DFT results

Within PET-OMat-S (machine-learned potential), KNiF2Cl2 [P4/mmm] (remark: without LO-TO splitting) is found to have a highest zone-center phonon frequency of 419 cm-1.

CdNa2GeSeS3 [Cm] was studied in DFT (PBEsol), where its hole mass (harmonic mean over directions) equals 0.929 m_e, its shear modulus (Hill average) equals 12.58 GPa, its Young's modulus (Hill average) equals 33.31 GPa, its highest zone-centre vibration of the computed cell equals 374.1 cm⁻¹, its energy of mixing from Na2CdGeSe4 and Na2CdGeS4 in the I-42m structure equals 3.530 meV/atom and its Poisson's ratio (Hill average) equals 0.323.

Within hybrid DFT (HSE06), BaSrZnTeO6 [Cm] is found to have a computed smallest direct gap of 3.058 eV.

Within r²SCAN-L, MoTa2N3 [R32] is found to have a density of states within about 0.2 eV of the Fermi level of 0.408 states/eV per atom.

Within DFT (PBEsol), LaScAu2O6 [P2/m] is found to have a lowest optical phonon at the zone centre (negative if imaginary) of -56.12 cm⁻¹.

Within PET-OMat-S (machine-learned potential), Zn4MgS4Se [Imm2] is found to have a formation energy of -0.91 eV/atom.

AlZnScO4 [Imma] was studied in DFT (PBEsol), where its shear modulus (Hill average) equals 85.86 GPa, its Young's modulus (Hill average) equals 221.3 GPa, its Poisson's ratio (Hill average) equals 0.289, its longitudinal speed of sound in a polycrystal equals 8.010 km/s and its transverse speed of sound in a polycrystal equals 4.364 km/s.

NbWO4 [Imm2] was studied in PBEsol+U, where its computed band gap equals 0.00 eV.